Simulation summary

1. Pt<sub>2</sub>Cr (space group Immm), in the NbPt<sub>2</sub> lattice: AM05 net moment 0.8 μB per atom
2. VInSbF6 (space group P3), spins 120° spiral: rev-vdW-DF2 net moment 0.0 μB per atom